First-principles data

Compound; Case; Theory; Remark; Number of cleaved back bonds in the supercell
initially bare amorphous InGaZnO4, after adsorbing 12.0 HF per nm²; 1.16 nm² cell; r2SCAN+rVV10; "a rebuilt layer, which a real surface needn't reach; one patch of a glass that a learned potential made"; 11